Calculated properties

RuFeP4 [P2/m], (110)-oriented surface, 7.3 Å slab / r2SCAN / surface energy: 1.64 J/m2
BaRh2F12 [P-1], Cl substituting for F (site 2 of 6), 1 in 24 / r2SCAN / computed widest gap near the Fermi level: 1.906 eV / computed gap between filled and empty levels: 0.127 eV
SrNb5O8 [P4/m], neutral O vacancy (site 1 of 2), supercell of 28 atoms / HISS / density of states within about 0.4 eV of the Fermi level: 0.146 states/eV per atom
CaFe4Sb12 skutterudite, neutral Sb vacancy, supercell size: 34 atoms, reference: pure elements / PBEsol / defect formation energy: 2.56 eV
Ag2BiAlS4 [Pmn21], P substituting for S (site 1 of 3), 6.25% P / HSE06 / computed widest gap near the Fermi level: 1.284 eV / computed gap between filled and empty levels: 0.447 eV / net spin moment of the cell: 1 μB / largest spin moment on one atom: 0.311 μB
Mg4Au3Ge [C2/m] / LDA / computed band gap: 0.00 eV
AgGaTe2 [P-4m2], neutral Ga interstitial, 32-atom cell, from the pure elements / HSE06 (remark: doubtful: it includes the strain energy of another functional's geometry) / defect formation energy: 1.63 eV
ordered Ta0.8Nb0.2C [I4/m] / r²SCAN+SOC / computed band gap: 0.00 eV
wolframite-type GaTaO4 [P2/c], Lu substituting for Ta, 1 in 8 / optB88-vdW / net spin moment of the cell: 2 μB / largest spin moment on one atom: 0.464 μB
HgZn3S4 [P3m1], (11-20) surface, 9.6 Å film / r2SCAN / surface energy: 0.37 J/m2
Cd2Zn5HgS2Te6 [Amm2] / r2SCAN / energy of mixing from CdHg3STe3 and CdZn3STe3 in the Pmm2 structure: 2.789 meV/atom
HfZrO4 [Pc], (010) surface, 15.1 Å film / PBE0@PBE / ionization energy: 8.62 eV
SrPdNiAl5 [Imm2], (010)-oriented surface, 10.8 Å slab / optPBE-vdW / work function: 4.03 eV
CaHf2Ir2 [I4/mmm], Zr at the Hf position, substituted fraction x = 1/10 / LDA (remark: doubtful: it includes the strain energy of another functional's geometry) / substitution energy: 0.19 eV
VW2Si6 [I4/mmm] / PBEsol+DMFT / largest lasting moment of a d shell in the paramagnet: 0.176 μB / largest instantaneous moment of a d shell: 1.808 μB / mass enhancement of the quasiparticles: 1.117
Ir2CuZn5 [I4/mmm], In substituting for Zn (next to 2 Cu, 4 Ir and 6 Zn), 1 in 20 / r²SCAN+SOC / density of states within about 0.4 eV of the Fermi level: 0.353 states/eV per atom
A15 V3Pd [Pm-3n], In at the vanadium position, substituted fraction x = 1/24 / optB88-vdW (remark: doubtful: it includes the strain energy of another functional's geometry) / substitution energy: 0.50 eV
Y5AuTe4, (001) slab, slab thickness of about 9 Å, indexed in the ordered cell, Y atoms nearest the surface replaced with In / optB88-vdW / density of states within about 0.2 eV of the Fermi level: 0.397 states/eV per atom
Ba2AuZn3 [Fmmm], neutral Au vacancy, supercell size: 36 atoms, reference: pure elements / SevenNet-0 (machine-learned potential) / defect formation energy: 1.63 eV
PdNiF6 [R-3], (10-10)-oriented surface, 7.1 Å slab / r2SCAN / work function: 7.73 eV
ZrCuGeAs [P4/nmm] / PET-OMat-S (machine-learned potential) / volume: 16.8 Å³/atom
Cs2Pb2STe2 [C2/m], (010)-oriented surface, 7.9 Å slab / r2SCAN / computed smallest direct gap: 1.984 eV
cubic pyrochlore Ca2Nb2O7 / WC / computed widest gap near the Fermi level: 1.584 eV / computed gap between filled and empty levels: 1.584 eV; vs measured: Ca2Nb2O7 (phase not stated): band gap = 4.3 eV (powder)
Ta2NbW3 [C2/m], Mo substituting for Ta (site 2 of 3), 1 in 12 / rMS-RPBEl / density of states within about 0.4 eV of the Fermi level: 0.662 states/eV per atom
HfTe4 [P4/mcc], (110)-oriented surface, 13.8 Å slab / r2SCAN / surface energy: 0.13 J/m2
ordered Ta0.125Nb0.875 [I4/mmm], neutral Nb vacancy (site 3 of 3), supercell of 32 atoms / r²SCAN+SOC / density of states within about 0.4 eV of the Fermi level: 1.325 states/eV per atom
YAgAl [P-6m2], neutral Y antisite on the Ag site, supercell of 36 atoms / r²SCAN+SOC / density of states within about 0.4 eV of the Fermi level: 0.556 states/eV per atom
IrSn2 [Fm-3m], vanadium at the Sn position, substituted fraction x = 1/16 / PBEsol (remark: doubtful) / substitution energy: 0.16 eV
ZrNbSi2As2 [P4mm], neutral Si self-interstitial, supercell of 24 atoms / r2SCAN / largest shift of a host atom: 0.269 Å
CaMg2S3 [Immm], (010) surface, 5.4 Å film / HSE06 / surface energy: 0.35 J/m2
m-ZrO2, (001)-oriented surface, 10.4 Å slab / PBEsol / ionization energy: 7.05 eV
Hf2Si [I4/mcm], Pb at the Si position, substituted fraction x = 1/8 / PET-OMat-S (machine-learned potential) / substitution energy: 2.78 eV